When a freestanding sheet of monoclinic ordered Hf0.6Zr0.4S0.4Se1.6 [#8] (layer count 2) is calculated with r2SCAN+D3(BJ), the hole effective mass (harmonic mean over directions) is 0.211 m₀.

When monoclinic ordered Hg0.75Zn0.25S [#8] is calculated with r2SCAN+rVV10 (remark: doubtful: the gap is so narrow that the bands may be inverted), the hole effective mass (harmonic mean over directions) is 0.115 m₀.

We ran PET-OMat-S (machine-learned potential) on monoclinic CdPbAsP [#9] (remark: without LO-TO splitting) and found that its ω_max(Γ) is 272 cm^-1.

We ran PET-OMat-S (machine-learned potential) on the (110) surface of BaCaZnIn [F-43m] (11.1 Å film) and found that its γ_surf is 0.38 J/m^2.